DFT results

r²SCAN run on interstitial O in amorphous InGaZnO4 of low density (5.53 g/cm³), charge 0, as a peroxide ion, with O bonded to Zn at 2.00 Å, In at 2.12 Å, Zn at 2.35 Å, In at 2.64 Å, and O bonded to In at 2.09 Å (remark: a learned potential made the glass) finished: O–O bond distance = 1.491 angstrom, ω_max of the defect (harmonic, host fixed) = 875 cm^-1, ⟨q_Bader⟩ of those O atoms = -0.70 e